DFT results

When substitutional N on an O site near the amorphous HfO2/amorphous InGaZn4O7 interface (d = 0.8 Å from interface 2 into a-InGaZn4O7, first shell 1 Hf / 1 In / 2 Zn) is calculated with HSE06 (remark: one site in one model; one charge is only metastable; the glass itself may hold the carrier; includes a wider rearrangement of the stack; not converged with the cell's size; this method missed its lab check; includes rebonding), the vertical level above valence band of amorphous InGaZn4O7 (charge +3 to +4) is 0.37 eV, the relaxation energy after the vertical transition (charge +3 to +4) is 2.10 eV and the mass-weighted displacement ΔQ between the charge states (+4/+3) is 17.2 amu^½ Å.